Gd3NiPdAgIn3 (P-6) / r2SCAN / density of electronic states at εF 0.68 per eV per atom
tetragonal Cd₄CsSb₃ (P4/mmm) / r2SCAN+rVV10 / density of electronic states at εF 0.070 per eV per atom
cubic Zn₇Rh (Fm3̄m) / r2SCAN / density of electronic states at εF 0.31 per eV per atom
tetragonal Al₂PtCo (P4/mmm) / r2SCAN / density of electronic states at εF 0.27 per eV per atom
rhombohedral LaCa₃ (R3̄m) / r2SCAN / density of electronic states at εF 0.92 per eV per atom
hexagonal Al₂Pd₄HfY (P6̄m2) / r2SCAN / density of electronic states at εF 0.59 per eV per atom
Y2Zn2InAl (Cm) / r2SCAN / density of electronic states at εF 0.47 per eV per atom
tetragonal IrNi₄Ca₂Sb₃ (P4̄m2) / r2SCAN / density of electronic states at εF 0.75 per eV per atom
tetragonal InAg₂Sr₅ (I4/mcm) / r2SCAN / density of electronic states at εF 0.63 per eV per atom
trigonal Nb₂Ta₇ (P3̄m1) / r2SCAN / density of electronic states at εF 1.23 per eV per atom
orthorhombic Sn₂PtIr (Pmma) / r2SCAN / density of electronic states at εF 0.37 per eV per atom
trigonal V₈Nb₃Sb (P3m1) / r2SCAN / density of electronic states at εF 1.07 per eV per atom
tetragonal Zr₂Sc₂SbAs (I4mm) / r2SCAN / density of electronic states at εF 0.98 per eV per atom
Ti4GaC2Bi (P-6m2) / r2SCAN / density of electronic states at εF 0.39 per eV per atom
orthorhombic IrMn₃ (Pmmn) / r2SCAN / density of electronic states at εF 0.55 per eV per atom
hexagonal Ag₂Th (P6/mmm) / r2SCAN / density of electronic states at εF 0.46 per eV per atom